Computed values

[r2SCAN meta-GGA] orthorhombic Ca₂BiSbO₇ (space group Imma, orthorhombic): excess enthalpy over a mechanical mixture of Imma Ca₂Bi₂O₇ and Imma Ca₂Sb₂O₇ = 21.56 meV atom⁻¹